Simulation summary

Cr6S [P-31m] by GAM → C33 284.4 GPa, C44 94.33 GPa, polycrystalline Poisson's ratio ν (Hill average) 0.329, polycrystalline P-wave velocity 6.772 km/s, polycrystalline shear wave velocity 3.421 km/s, Debye temperature from elastic wave velocities 497.0 K
ordered MoS1.5Se0.5 [Pm, monoclinic] by HSE06 hybrid DFT (remark: doubtful: it includes the strain energy of another functional's geometry) → ΔHf -0.7 eV atom⁻¹
Ta3Rh5 [Cmmm], +1.6% biaxial strain in the (001) plane, other dimensions held by r2SCAN meta-GGA (remark: without LO-TO splitting) → top zone-centre optical mode 197 cm⁻¹
HgSnBiSb [I212121] by OFR2 → ΔHf 0.1 eV atom⁻¹
In2Al2PSb3 [P-4m2, tetragonal] by DFT-LDA → theoretical band gap Eg 0.5 eV
Sb4S5 [P21, monoclinic], at 1 GPa by rVV10 → volume per atom 28 A^3/atom
OsHCl6 [C2/m, monoclinic], at 2 GPa by GW (G0W0 from r2SCAN) → theoretical band gap Eg 1.7 eV
W2SnP [P4mm, tetragonal] by PET-OMAD-S (machine-learned potential) → C44 112.7 GPa, polycrystalline Poisson's ratio ν (Hill average) 0.235, polycrystalline P-wave velocity 4.845 km/s, polycrystalline shear wave velocity 2.850 km/s, Debye temperature from elastic wave velocities 369.8 K
KSrTlCl6 [P312, trigonal] by MACE-MPA-0 (machine-learned potential) (remark: without LO-TO splitting) → top zone-centre optical mode 232 cm⁻¹
TiMoGeC3 [P3m1], +1.6% biaxial strain in the (0001) plane by HISS → strain energy 8.436 meV/atom, half-trace of the in-plane stress tensor (compression negative) 6.622 GPa
Cd7S4Te3 [R3m, rhombohedral] by r2SCAN meta-GGA → ΔHf -0.7 eV atom⁻¹
Ca5B3O9F [Cm, monoclinic], at 8 GPa by LAK → theoretical smallest direct gap 5.285 eV
TiSiC2 [P-4m2, tetragonal], -1% uniaxial strain along [001] by r2SCAN meta-GGA → lowest Γ-point phonon frequency excluding acoustic modes (imaginary reported as negative) 152.4 cm⁻¹
In5AlAs2Sb4 [P3m1], +2% biaxial strain in the (0001) plane, other dimensions held by r2SCAN meta-GGA → strain energy 8.835 meV/atom, half-trace of the in-plane stress tensor (compression negative) 2.115 GPa
HfRhNiSn [F-43m, cubic] by r2SCAN meta-GGA → volume per atom 16 A^3/atom
Pt3Au2 [P-3m1, trigonal] by r2SCAN meta-GGA → ΔHf 0.1 eV atom⁻¹